Computed values

We ran PBEsol on HSE06 geometries on aluminum incorporated on the tin sublattice adjacent to aluminum incorporated on the tin sublattice in cassiterite (tin(IV) oxide) (charge 0, spin 1, about C1 symmetry, nucleus: Sn with 6 O at 2.05 to 2.21 Å, 2.21 Å from the atom with the most spin) (remark: not a gapped ground state in this method; the isotropic part lacks core polarization) and found that its isotropic ¹¹⁹Sn hyperfine coupling a is 113 MHz and its axial ¹¹⁹Sn hyperfine coupling b (A∥ = a + 2b) is 3.31 MHz.